Calculated properties

r2SCAN gives NaFeS3 [R-3] (-2% biaxial strain in the (0001) plane) an energy relative to the unstrained cell of 6.890 meV/atom and a mean in-plane stress, positive in tension of -2.930 GPa.
BEEF-vdW gives tetragonal Ge5Se4Te [I4/mmm] (remark: doubtful: so small a gap may close between the k-points) a calculated band gap of 0.02 eV.
DD-PBE0 gives orthorhombic AsCa2MgP [Cmc2_1] a calculated smallest direct gap of 2.272 eV.
AM05 gives SrCaAl [P4/nmm] a volume of 34.8 Å³ per atom.
PBEsol predicts that triclinic CdHg5S2Se4 [P1] has a volume of 27.5 Å³ per atom.
mBEEF gives cubic CaCuGaLa [F-43m] a density of states within about 0.2 eV of the Fermi level of 0.660 states/eV per atom and a mean Fermi velocity of 4.490 10⁵ m/s.
DD-RSH-CAM predicts that 2H-S2W has a calculated band gap of 1.56 eV. Experimentally, it has a band gap of 1.35 eV (2H, bulk).
SevenNet-0 (machine-learned potential) gives trirutile O6Ta2Zn a lowest optical phonon at the zone centre (negative if imaginary) of 34.28 cm⁻¹.
LDA gives monoclinic HfS4Te [C2/m] a hole mass (harmonic mean over directions) of 0.200 m_e.
GW (G₀W₀@PBEsol) predicts that SrCa5O6 [C2/m] (-1% biaxial strain in the (001) plane) has a calculated band gap of 5.66 eV.
r2SCAN predicts that CuIn4AlTe8 [P-42m] (remark: doubtful) has a lattice thermal conductivity along the c axis at 300 K of 2.840 W/(m K).
PBEsol+D3(BJ)-ATM predicts that rhombohedral AgAuCl6 [R-3] (-0.5% (0001) biaxial strain) has a volume of 22.0 Å³ per atom.